{"formula": "Au₂CdSiSe₃Te", "sg": "#8", "xc": "PET-OMat-S (machine-learned potential)", "lowest zone-center optical phonon frequency (negative if imaginary) [cm⁻¹]": -26.85}
{"formula": "ordered RbSrAs₀.₅Sb₀.₅", "sg": "#99", "case": "lattice fixed to that of Rb₂Ca₂AsSb", "xc": "HSE06", "theoretical smallest valence-to-conduction band gap at the same k-point [eV]": 1.898}
{"formula": "Ca₄AsPF₂", "sg": "#25", "xc": "GGA-PBEsol", "compression modulus [GPa]": 57}
{"formula": "Cu₂ZnBr₄", "sg": "#111", "case": "under 1.5 GPa pressure", "xc": "LDA", "theoretical electronic band gap [eV]": 1.0}
{"formula": "V₃IrPt₂", "sg": "#12", "xc": "r²SCAN", "remark": "without LO-TO splitting", "top zone-centre optical mode [cm⁻¹]": 258}
{"formula": "MnCoNiZn", "sg": "#216", "xc": "MS-PBEl", "volume per atom [Å³ per atom]": 12}
{"formula": "Y₃CuZn₂", "sg": "#123", "xc": "GGA-PBEsol", "C33 [GPa]": 102.3, "C44 [GPa]": 39.60, "direction-averaged Drude plasma frequency [eV]": 3.431, "intraband plasma frequency ω_p (E ∥ ab) [eV]": 3.572, "free-carrier plasma energy in the c direction [eV]": 3.129, "direction-averaged resistivity scaling figure of merit (ρ_0λ) [10⁻¹⁶ Ω m²]": 14.09}
{"formula": "SrGeTe₂", "sg": "#166", "xc": "r²SCAN", "direction-averaged hole mass m_h (harmonic mean) [m_e]": 0.556}
{"formula": "ZnHfO3", "sg": "R3c", "xc": "GGA-PBEsol", "lowest zone-center optical phonon frequency (negative if imaginary) [cm⁻¹]": 78.74, "⟨ε_∞⟩": 4.831, "polarization-averaged long-wavelength refractive index": 2.198, "extraordinary minus ordinary refractive index": -0.032}
{"formula": "ordered KCaSb₀.₅As₀.₅", "sg": "#99", "xc": "r²SCAN", "remark": "doubtful", "direction-averaged hole mass m_h (harmonic mean) [m_e]": 3.485}
{"formula": "ordered ScP₀.₂₅As₀.₇₅", "sg": "#65", "case": "under uniaxial strain of +1.5% in the [010] direction", "xc": "r²SCAN", "cell parameter a [Å]": 7.674, "b lattice parameter [Å]": 11.04, "c [Å]": 3.833, "ρ [g/cc]": 4.456, "mean NN distance [Å]": 2.705, "d_min(As–first shell) [Å]": 2.712}
{"formula": "In₆ZnGeN₈", "sg": "#111", "xc": "r²SCAN", "lowest zone-center optical phonon frequency (negative if imaginary) [cm⁻¹]": 90.97}
{"formula": "Y₆TeS₁₂", "sg": "#148", "xc": "r²SCAN", "compression modulus [GPa]": 69}
{"formula": "Lu₂NO", "sg": "#166", "xc": "r²SCAN", "basal-plane ρλ [10⁻¹⁶ Ω m²]": 11.46, "bulk resistivity × MFP, c direction [10⁻¹⁶ Ω m²]": 14.63}
{"formula": "Sr₂AuAs", "sg": "#166", "case": "lattice fixed to that of Sr₂AuP", "xc": "HSE06", "theoretical smallest valence-to-conduction band gap at the same k-point [eV]": 0.829}
{"formula": "Be₂SnPbP₄", "sg": "#82", "xc": "PET-OMAD-S (machine-learned potential)", "formation enthalpy [eV per atom]": -0.1}